Crystal  Space group  Functional  Remark  Energy of mixing from Ti3Ni2Zn and Hf3Ni2Zn in the P4/mmm structure [meV/atom]
Hf3Ti3Ni4Zn2  I4/mmm  GAM  doubtful: it includes the strain energy of another functional's geometry  15.43